Compound	Case	Theory	Remark	Energy relative to the AbBcA BcCaB stacking [meV per unit cell]	Interlayer distance between facing atomic planes [Å]
bilayer of α-In2Se3-type Al2Se3 (fourfold side down) in AbBcA AbBcA stacking	site letters run upward through the stack, cations lowercase and anions uppercase	optB86b-vdW	not checked against measurements; rough, as the gap is nearly or fully closed; sensitive to the choice of valence shells	75.36	3.875